Computed values

Cd3Sn3WO12 in R3, #146, neutral oxygen self-interstitial (O_i), relative to the pure elements, supercell of 38 atoms
functional: optB86b-vdW
remark: doubtful: it includes the strain energy of another functional's geometry
formation energy: 1.17 eV

HfTaTeSSe2 in C2/m, #12
functional: rev-vdW-DF2
atomic volume: 24.2 Å³/atom